Simulation summary

When ordered InP0.375Sb0.625 (P4mm) is calculated with DFT-PBEsol, the DOS within ~0.4 eV of EF is 0.427 states/eV per atom.
We ran DFT (LDA) on a neutral molybdenum vacancy (V_Mo) (next to 4 Al, 9 Mo and 1 Ti) in TiMo5Al2 (R-3m) (32 atoms per supercell) and found that its DOS within ~0.4 eV of EF is 0.836 states/eV per atom.
When lead at the gallium position (Pb_Ga) in ordered Zr2Ga0.5Al0.5 (P4/mcc) (on 1 of 4 sublattice sites) is calculated with HSEsol, the DOS within ~0.4 eV of EF is 0.743 states/eV per atom.
We ran SCAN+rVV10 on neutral interstitial strontium (Sr_i) in SrPtAl6 (P4/mmm) (32 atoms per supercell) and found that its DOS within ~0.4 eV of EF is 0.269 states/eV per atom.
We ran rVV10 on a neutral chlorine vacancy (V_Cl) (site 1 of 3) in TiCl3 (titanium trichloride) (C2/c) (32 atoms per supercell) and found that its DOS within ~0.4 eV of EF is 0.557 states/eV per atom, its degree of spin polarisation around EF is 84.06 %, its cell spin magnetic moment is 9 μ_B and its max. atomic spin moment ms is 1.084 μ_B.
When Cu substituting for Si in Sc5Si3 (P63/mcm) (1 in 12) is calculated with DFT-HSE06, the DOS within ~0.4 eV of EF is 0.512 states/eV per atom.
We ran rVV10 on Hf2Pd2Te7Cl (P-3m1) (mid pair) and found that its DOS within ~0.4 eV of EF is 0.596 states/eV per atom.
We ran DFT-r2SCAN on oxygen at the carbon position (O_C) in TiNb4C4 (I4/m) (on 1 of 16 sublattice sites) and found that its DOS within ~0.4 eV of EF is 0.417 states/eV per atom.
We ran DFT-PBEsol on neutral interstitial zinc (Zn_i) in Sr4Zn (I4/mmm) (25 atoms per supercell) and found that its DOS within ~0.4 eV of EF is 1.074 states/eV per atom.
When W2Fe3Si (P6_3/mmc) is calculated with DFT-PBEsol, the DOS within ~0.4 eV of EF is 1.091 states/eV per atom, the degree of spin polarisation around EF is -29.66 % and the max. atomic spin moment ms is 1.339 μ_B.
When ScHf4In5 (P4/mmm) is calculated with DFT-PBEsol, the DOS within ~0.4 eV of EF is 0.695 states/eV per atom.
We ran DFT-r2SCAN on PtNi5Al6 (Cmmm) and found that its DOS within ~0.4 eV of EF is 0.418 states/eV per atom.
We ran HLE17 on La3Rh7Au2 (C2/m) and found that its DOS within ~0.4 eV of EF is 0.943 states/eV per atom.
We ran r2SCAN+D3(BJ)-ATM on ZrCuAl2 (P4/mmm) and found that its DOS within ~0.4 eV of EF is 0.377 states/eV per atom.
We ran DFT-r2SCAN on tantalum at the zirconium position (Ta_Zr) (12-fold site) in Zr5Te4 (I4/m) (with 6.67% tantalum) and found that its DOS within ~0.4 eV of EF is 0.567 states/eV per atom.
We ran SOGGA11 on Ti4Cu2Al3Pt (Amm2) and found that its DOS within ~0.4 eV of EF is 0.887 states/eV per atom, its degree of spin polarisation around EF is -0.03 % and its max. atomic spin moment ms is 0.130 μ_B.
When CaPdZn2Ge (C2) is calculated with DFT-r2SCAN, the DOS within ~0.4 eV of EF is 0.438 states/eV per atom.
We ran DFT-PBEsol on arsenic at the sulfur position (As_S) (next to 3 Sc and 3 Y) in YSc3C2S2 (P3m1) (with 25% arsenic) and found that its DOS within ~0.4 eV of EF is 0.151 states/eV per atom.
We ran WC on Y4Co3Ga (Pmm2) and found that its DOS within ~0.4 eV of EF is 1.024 states/eV per atom, its degree of spin polarisation around EF is -15.66 % and its max. atomic spin moment ms is 0.665 μ_B.
We ran DFT-HSE06 on CaAu4Ag2 (I4/mmm) and found that its DOS within ~0.4 eV of EF is 0.279 states/eV per atom.
We ran DFT-r2SCAN on tungsten at the bismuth position (W_Bi) (9-fold site) in Ba7Bi3O2 (I4/mmm) (on 1 of 6 sublattice sites) and found that its DOS within ~0.4 eV of EF is 0.330 states/eV per atom.
We ran DFT (LDA) on a neutral selenium vacancy (V_Se) in CuAl2Se4 (P-42m) (28 atoms per supercell) and found that its DOS within ~0.4 eV of EF is 0.409 states/eV per atom.
We ran DFT-r2SCAN on gallium at the boron position (Ga_B) in CaNi4B (P6/mmm) (on 1 of 6 sublattice sites) and found that its DOS within ~0.4 eV of EF is 0.839 states/eV per atom.
We ran DFT-r2SCAN on hafnium at the titanium position (Hf_Ti) (site 1 of 2) in TiAl3 (titanium trialuminide) (I4/mmm) (with 12.5% hafnium) and found that its DOS within ~0.4 eV of EF is 0.349 states/eV per atom.
We ran HISS on bismuth at the tin position (Bi_Sn) in Ba4CaAl5Sn (P-6m2) (on 1 of 4 sublattice sites) and found that its DOS within ~0.4 eV of EF is 0.207 states/eV per atom.
When neutral interstitial carbon (C_i) in Sc8C2O (C2/m) (33 atoms per supercell) is calculated with DFT-r2SCAN, the DOS within ~0.4 eV of EF is 0.848 states/eV per atom.
We ran DFT-r2SCAN on V8Ru (I4/mmm) and found that its DOS within ~0.4 eV of EF is 1.188 states/eV per atom.
When Sc2ZrAlC (P4/mmm) is calculated with DFT-HSE06, the DOS within ~0.4 eV of EF is 0.321 states/eV per atom.
We ran HISS on iridium at the palladium position (Ir_Pd) in Pd2In3 (P-3m1) (on 1 of 12 sublattice sites) and found that its DOS within ~0.4 eV of EF is 0.264 states/eV per atom.
We ran r2SCAN+rVV10 on Fe3Te4 (R-3) and found that its DOS within ~0.4 eV of EF is 0.572 states/eV per atom, its degree of spin polarisation around EF is 7.29 % and its max. atomic spin moment ms is 2.709 μ_B.
We ran DFT-HSE06 on a neutral selenium antisite on the sulfur site (Se_S) (site 1 of 2) in Sc4AuSeS2 (P2/m) (32 atoms per supercell) and found that its DOS within ~0.4 eV of EF is 0.444 states/eV per atom.
We ran rMS-RPBEl on a neutral phosphorus vacancy (V_P) (site 2 of 2) in Pd2P (P31m) (27 atoms per supercell) and found that its DOS within ~0.4 eV of EF is 0.341 states/eV per atom.